Calculated properties

According to r2SCAN, Ti4Ta2In (C2/m) has a mean Bader atomic volume of titanium of 14.1 Å3, a mean Bader atomic volume of tantalum of 22.5 Å3 and a mean Bader atomic volume of indium of 26.3 Å3.
At the r2SCAN level, orthorhombic scandium iridium boride (ScIrB₄) (Pbam, #55) shows a density of states at the Fermi energy of 0.22 per eV per atom.
At the r2SCAN level, orthorhombic Cm(SO₄)F (Pnma, #62) shows a bandgap calculated with spin–orbit coupling (SOC) of 3.89 eV.
According to r2SCAN, monoclinic SnSc₄AsTe₂ (P2/m, #10) has a PDOS(E_F) of scandium 3d orbitals per eV per atom of Sc of 0.57, a PDOS(E_F) of tin 5s orbitals per eV per atom of Sn of 0.002, a PDOS(E_F) of tin 5p orbitals per eV per atom of Sn of 0.096, a PDOS(E_F) of arsenic 4s orbitals per eV per atom of As of 0.003, a PDOS(E_F) of arsenic 4p orbitals per eV per atom of As of 0.040 and a PDOS(E_F) of tellurium 5s orbitals per eV per atom of Te of 0.002.
According to r2SCAN, V12ZnAl3 (Pmmm) has an average volume per atom of 13.6 Å^3/atom.
According to r²SCAN + SOC, trigonal GaCsSbH (P3m1, #156) has a r2SCAN-calculated gap including spin-orbit effects of 0.84 eV.
At the r²SCAN+rVV10 shifted to the HSE06 gap level, triclinic potassium bismuth gold chloride (K₂BiAuCl₆) (P1, #1) shows a long-wavelength limit of the optical refractive index n_∞ of 1.86, an optical dielectric constant of 3.44, a 589 nm refractive index of 1.91, a long-wavelength birefringence of 0.105, an optical birefringence at 589 nm of 0.114 and an Abbe number V_d of 22.
According to r2SCAN, rhombohedral SrSn₄P₆O₂₄ (R3̄, #148) has a ΔE_hull of 0.0 meV atom⁻¹, an atomisation energy per atom of 5.29 eV/atom, a ρ of 4.02 g/cm^3 and a heat of formation with spin-orbit effects included of -2.336 eV/atom.
At the r2SCAN level, FeNi6Pd (P4/mmm) shows a 11 component of the elastic stiffness tensor in Voigt notation of 285 GPa, a 12 component of the elastic stiffness tensor in Voigt notation of 175 GPa, a 13 component of the elastic stiffness tensor in Voigt notation of 167 GPa, a 33 component of the elastic stiffness tensor in Voigt notation of 293 GPa, a 44 component of the elastic stiffness tensor in Voigt notation of 127 GPa and a 66 component of the elastic stiffness tensor in Voigt notation of 139 GPa.
According to r2SCAN, monoclinic calcium nickel silicide (Ca₃NiSi₃) (C2/m, #12) has an EFG tensor eigenvalue V_zz for Ni of 2.19 ×10²¹ V/m², a nickel electric field gradient (EFG) asymmetry parameter of 0.04, a magnitude of the Ni quadrupole coupling constant of 8.59 MHz and a highest nuclear quadrupole resonance frequency of nickel of 4.30 MHz.
According to r2SCAN, Sc5Ta (Amm2) has a magnetic moment at the Ta site of -0.09 μ_B.
According to r²SCAN+rVV10, rhombohedral rubidium neptunium plutonium selenide (Rb₄Np₃PuSe₈) (R3̄m, #166) has a nearest-neighbour bond length d(Pu–Se) of 2.95 angstrom, a nearest-neighbour bond length d(Np–Se) of 2.96 angstrom and a nearest-neighbour bond length d(Rb–Se) of 3.43 angstrom.
According to r2SCAN, tetragonal cesium technetium hydride (Cs₃TcH₈) (I4̄2m, #121) has a theoretical band gap of 2.20 eV.
According to r2SCAN, rhombohedral Sc-Ni-Rh compound Sc₂NiRh₃ (R3̄m, #166) has a 3d orbital population per Sc atom (occupied states) of 1.8, a mean energy of the filled scandium 3d states measured from the Fermi level of -2.41 eV, a 3d orbital population per Ni atom (occupied states) of 8.8, a mean energy of the filled nickel 3d states measured from the Fermi level of -2.06 eV, a 4d orbital population per Rh atom (occupied states) of 8.4 and a mean energy of the filled rhodium 4d states measured from the Fermi level of -2.92 eV.
According to r²SCAN shifted to the HSE06 gap, monoclinic Sr₅Ge₂N₆ (C2/c, #15) has a theoretical energy difference ΔE (absorption onset minus band gap) of 0.43 eV, an absorption threshold for vertical transitions at α = 10 μm⁻¹ of 3.68 eV, a direct-transition absorption coefficient α(589 nm) of 0.00 per μm and a theoretical maximum power conversion efficiency of a 0.5 μm thick solar cell from direct absorption of 4.5 %.
According to r2SCAN, monoclinic niobium vanadium cobalt silicide (NbVCo₂Si₂) (Pm, #6) has a DOS effective mass m_d* of the conduction band of 0.46 m0, an effective density of states for electrons at room temperature of 7.7e+18 per cm³, an energy offset of the second conduction band from the first of 0.09 eV, an effective mass (holes) of 1.2 m0, a hole DOS effective mass of 2.6 m0 and an effective valence band density of states (300 K) of 1.1e+20 per cm³.
At the r2SCAN level, monoclinic Ca-Pt-In compound Ca₈PtIn₂ (C2/m, #12) shows a 44 component of the elastic stiffness tensor in Voigt notation of 19.4 GPa, a 55 component of the elastic stiffness tensor in Voigt notation of 12.5 GPa, a 66 component of the elastic stiffness tensor in Voigt notation of 21.1 GPa, a 15 component of the elastic stiffness tensor in Voigt notation of -4.7 GPa, a 25 component of the elastic stiffness tensor in Voigt notation of 3.1 GPa and a 35 component of the elastic stiffness tensor in Voigt notation of -3.1 GPa.
At the r²SCAN+rVV10 level, orthorhombic rubidium lithium bismuth selenide (RbLiBi₂Se₄) (Cmcm, #63) shows an EFG tensor eigenvalue V_zz for Rb of 1.55 ×10²¹ V/m², a rubidium electric field gradient (EFG) asymmetry parameter of 0.96, a magnitude of the Rb quadrupole coupling constant of 5.00 MHz, a highest nuclear quadrupole resonance frequency of rubidium of 2.86 MHz, an EFG tensor eigenvalue V_zz for Li of -0.083 ×10²¹ V/m² and a lithium electric field gradient (EFG) asymmetry parameter of 0.77.
According to r2SCAN, YbRh(CO3)2 (P-1) has a magnetization M of 0.10 μB per atom.
At the r²SCAN+rVV10 level, rhombohedral yttrium tin selenide (Y₂SnSe) (R3̄m, #166) shows a bandgap calculated with spin–orbit coupling (SOC) of 0.00 eV.
At the r2SCAN level, tetragonal Rh-Ir-Cu compound Rh₅Ir₄Cu (P4/mmm, #123) shows a density of states at the Fermi energy of 1.05 per eV per atom.
According to r²SCAN shifted to the HSE06 gap, orthorhombic scandium indium neptunium oxide (ScIn₂NpO₈) (Cmmm, #65) has a real part of the refractive index for E ∥ a at 589 nm of 2.32, a refractive index at 589 nm for light polarized along b of 2.20 and a refractive index n_c at 589 nm of 2.38.
According to r²SCAN+rVV10, monoclinic Ca-La-Y-Bi compound CaLa₂YBi₄ (P2/m, #10) has a mean Bader atomic volume of calcium of 15.3 Å3, a mean Bader atomic volume of lanthanum of 25.0 Å3, a mean Bader atomic volume of yttrium of 18.2 Å3 and a mean Bader atomic volume of bismuth of 47.9 Å3.
According to r2SCAN, rhombohedral W₂Ag₃Na₃O₆F₆ (R3̄, #148) has a pressure coefficient of the band gap dE_g/dP of -14.9 meV/GPa, a theoretical V(dE_g/dV) of 0.85 eV, a theoretical direct band gap deformation potential ∂E_g,dir/∂ln V of 1.31 eV and a bulk modulus under hydrostatic loading of 57.3 GPa.